| compound | space group | system | method | remark | result |
|---|---|---|---|---|---|
| film of amorphous TiO2 on GaN | - | - | r²SCAN | a learned potential made the glass | insulator density 3.211 g/cm³; insulator's optical permittivity 4.547 |
| monoclinic IrAgLiF6 | C2/c | - | r²SCAN | - | sizes of spin moments (with spin-orbit coupling, Ir) 0.03 μB; net spin moment (with spin-orbit coupling) 0.08 μB per formula unit |
| cubic Sn4Cu3CaO12 | Im-3 | for T = 300 K | r²SCAN | - | frequency below which heat is carried in 100 nm grains (50%) 81 cm-1; frequency below which heat is carried in 100 nm grains (90%) 283 cm-1 |
| trigonal IrCrPdO6 | P-31c | - | r²SCAN | - | field gradient Vzz (Ir) 9.60 ×10²¹ V/m²; field gradient's asymmetry (Ir) 0.00 |
| orthorhombic Ti3Zr2Pb5O15 | Pmm2 | free carriers (electrons) | r2SCAN+SOC | - | Seebeck coefficient at 600 K (doping 1e+18 per cm³) -702 μV/K; Seebeck coefficient at 600 K (doping 1e+19 per cm³) -503 μV/K; Seebeck coefficient at 600 K (doping 1e+20 per cm³) -304 μV/K; Seebeck coefficient at 600 K (doping 1e+21 per cm³) -99 μV/K |
| AgAu2Zn3 | Cmmm | 197Au Mössbauer spectrum | r²SCAN | - | quadrupole splitting (Au) 0.31 mm/s; field gradient Vzz (Au) 2.96 ×10²¹ V/m²; field gradient's asymmetry (Au) 0.07 |
| Sr3HgIn | Cmcm | - | r²SCAN | - | field gradient Vzz (Hg) -1.86 ×10²¹ V/m²; field gradient's asymmetry (Hg) 0.06; quadrupole coupling size (Hg) 17.4 MHz; highest NQR line (Hg) 8.71 MHz |
| tetragonal MoCdTeO6 | P-421m | - | r2SCAN+rVV10 and r2SCAN | - | electron polaron mass 6.4 m_e |